rhombohedral Fe₈VZr₃ in No. 160; r²SCAN; formation energy: -0.14 eV per atom
trigonal ordered Ta₁.₅Nb₀.₅C in No. 156; r²SCAN; formation energy: -0.67 eV per atom
orthorhombic Ga₄BaO₇ in No. 62; r²SCAN; volume: 14.1 Å³ per atom
cubic Ga₅Sc₃O₁₂ in No. 230; r2SCAN, averaged at 300 K, over all directions; mean hole mass: 4.74 mₑ
RhSb in Pnma; Ziman's formula (on r2SCAN's electron-phonon coupling, with PBEsol's spin-orbit correction); rise of the phonon-limited resistivity with temperature at 300 K in r2SCAN, with any correction for spin-orbit coupling: 0.354 % per K
orthorhombic Ti₂P in No. 62; r²SCAN; net magnetic moment: 0.00 μB per atom
triclinic SrMgCrP₂O₈ in No. 2; HSE; calculated band gap: 4.30 eV
triclinic Ta₂InBiO₈ in No. 2; r²SCAN; shear modulus: 69 GPa; Young's modulus: 180 GPa